crystal  space group  functional  remark  electron effective mass [electron masses]
Sc2ZnTiO6  R-3  MS-B86bl  doubtful  1.64
ZrAuGa  F-43m, cubic  PBEsol+SOC  -  0.38
CdMg5S5Se  P3m1, trigonal  r2SCAN+D3(BJ)  -  0.30
K2NaTlI4  P2/m, monoclinic  GGA-PBEsol  -  0.48
In3GaAl2P6  P-4m2, tetragonal  GGA-PBEsol  -  0.14
MnZnS2  P-4m2, tetragonal  LDA+U  -  0.23
SrGeN2  I-42d, tetragonal  GLLB-SC  -  0.33
YAuO2  R-3m, rhombohedral  LDA  -  0.37
Ba2LuAuO6  Fm-3m, cubic  HLE16  doubtful  0.48
In3Al3P2As4  P3m1, trigonal  GGA-PBEsol  -  0.06
Al3P2As  I-4m2  TASK  doubtful  0.32
MgLu2HfO6  R-3, rhombohedral  HSEsol  -  0.46
Zn3SSeTe  Imm2, orthorhombic  r²SCAN  -  0.14
ordered Mo0.25W0.75O3  P1, triclinic  BEEF-vdW  -  0.76
YSbO4  I41/a, tetragonal  r²SCAN  -  0.43
MgCdZn2O4  I-42m, tetragonal  GGA-PBEsol  -  0.17